With r2SCAN+rVV10, we obtain for the reaction thiophene → C4H3S* + H* (by C-H scission) on clean (110) facet of W (1.13 nm² cell) a transition-state Bader charge of the reacting W atom of 0.32 e, a transition-state Bader charge of the reacting C atom of -0.44 e and a transition-state Bader charge of the reacting H atom of -0.11 e.